First-principles data

CdBaN2C2S2Cl2 in Pm, fixed BaPbN2C2S2Cl2 cell by DFT-PBEsol => hole mass (harmonic mean over directions) 3.091 m_e